Calculated properties

NiCo₄Pd [P3m1] / PET-OMat-S (machine-learned potential) / isotropic shear modulus μ (Hill approximation): 82.87 GPa / Young's modulus (Voigt–Reuss–Hill average): 215.6 GPa / elastic stiffness coefficient c11: 309.9 GPa / elastic stiffness coefficient c12: 132.3 GPa / elastic stiffness coefficient c13: 101.6 GPa / elastic stiffness coefficient c33: 329.4 GPa
KNa₄Br₅ [Immm] / PET-OMat-S (machine-learned potential) / isotropic shear modulus μ (Hill approximation): 9.93 GPa / Young's modulus (Voigt–Reuss–Hill average): 24.97 GPa / VRH Poisson's ratio: 0.258 / longitudinal wave speed cL in a polycrystal: 3.199 km/s / aggregate shear-wave velocity VS: 1.828 km/s / Debye characteristic temperature from elastic data: 195.4 K